Calculated properties

According to RS-DDH, tetragonal B5N4As (I-4) has a calculated band gap of 4.39 eV.
According to HSE06, trigonal CaMg2As2O8 (P-3) has a volume of 14.7 Å³ per atom.
According to PBEsol, orthorhombic intermetallic HfTaNbMo3 (Cmm2) has a volume of 16.8 Å³ per atom.
According to LDA, CaRhAl (P-62m) has a density of states within about 0.2 eV of the Fermi level of 0.409 states/eV per atom.
According to AM05+U, monoclinic Gd3CsNa2S6 (gadolinium cesium sodium sulfide) (C2/m) has a net magnetic moment of 1.75 μB per atom.
At the r2SCAN level, cubic Ba2ZrPbO6 (barium zirconium lead oxide) (Fm-3m) shows a formation energy of -2.77 eV per atom.
According to LDA, triclinic Sr2Al2Si2PN5 (P1) has a calculated smallest direct gap of 2.627 eV.
According to r2SCAN, orthorhombic intermetallic W5Ag (Cmmm) (under biaxial strain of +2% in the (001) plane, other dimensions fixed) has a mean distance to the nearest neighbour of 2.747 Å, a shortest distance from W to its first shell of neighbours of 2.710 Å and a longest distance from W to its first shell of neighbours of 3.328 Å.
According to r2SCAN, Ru2Ni (I4/mmm) (on the lattice of Ru2Pt) has a resistivity at 300 K of 14.8 μΩ cm.
At the HSE06 level, BaZnO2 (Cmcm) (-0.5% biaxial strain in the (001) plane) shows a lattice constant a of 3.459 Å, a lattice constant b of 11.92 Å, a lattice constant c of 5.998 Å, a density of 6.302 g/cm³, a mean distance to the nearest neighbour of 2.176 Å and a shortest distance from Ba to its first shell of neighbours of 2.739 Å.
According to SevenNet-l3i5 (machine-learned potential), trigonal Nb4CN (P-3m1) (remark: without LO-TO splitting) has a highest zone-center phonon frequency of 601 cm⁻¹.
According to vdW-DF2, orthorhombic Cd4MnSe2Te3 (Imm2) (remark: not the ground state; doubtful: it includes the strain energy of another functional's geometry) has a formation energy of -0.41 eV per atom.
According to LDA, trigonal LiTlGeF6 (P312) has a hole mass (harmonic mean over directions) of 1.156 m_e.
According to r2SCAN, vacancy-ordered double perovskite rubidium hexachlorostannate (uniaxial strain ε = -1% along [001]) has a static dielectric constant of 6.4.
According to r²SCAN+SOC, monoclinic InGa3AsSb3 (Cm) has a density of states within about 0.2 eV of the Fermi level of 0.379 states/eV per atom.
At the WC level, monoclinic Ca6Al2C (calcium aluminum carbide) (C2/m) (fixed Ca6Al2O cell) shows a density of states within about 0.2 eV of the Fermi level of 1.074 states/eV per atom.
According to HSE06, KNaPb2Br6 (R3) has a calculated band gap of 3.48 eV.
At the LDA level, orthorhombic Rb2K2Sr3CaSb4 (Fmm2) shows a hole mass (harmonic mean over directions) of 0.905 m_e.
According to PET-OMat-S (machine-learned potential), tetragonal YPd2P2 (yttrium palladium phosphide) (P4/mmm) has a formation energy of -0.90 eV per atom.
According to LDA, cubic intermetallic Au4Mg3In5 (P-43m) has a density of states within about 0.4 eV of the Fermi level of 0.359 states/eV per atom.
According to WC, rhombohedral PdPtH6 (palladium platinum hydride) (R-3) has a formation energy of -0.02 eV per atom.
According to HISS, VCuNi (P-6m2) has a lowest optical phonon at the zone centre (negative if imaginary) of -98.61 cm⁻¹.
At the HSE06 level, hexagonal intermetallic Hf3Sn (P6_3/mmc) (remark: without LO-TO splitting) shows a highest zone-center phonon frequency of 160 cm⁻¹.
According to r2SCAN, rhombohedral In3Ga3AlP7 (indium gallium aluminum phosphide) (R3m) has a hole mass (harmonic mean over directions) of 0.289 m_e.